First-principles data

Formula & Space group & Method & max. Γ phonon freq. (computed cell) [cm^-1] \\
\hline
PbGe2Se3 & Cmcm & PET-OMat-S (machine-learned potential) & 163.2 \\